Calculated properties

formula	space group	theory	remark	highest zone-center phonon frequency [cm⁻¹]
AuCoSe₂	P6₃/mmc	HSE06	without LO-TO splitting	337
BrCd₂ClF₄Rb₂	I4mm	r²SCAN	without LO-TO splitting	426